compound; method; remark; diffusion barrier of the Au vacancy along [310] [eV]; diffusion barrier of the Au vacancy along [-130] [eV]
Au self-diffusion along the Σ5 (001) twist grain boundary in fcc Au; DFT-r2SCAN; this method missed its lab check; 0.05; 0.03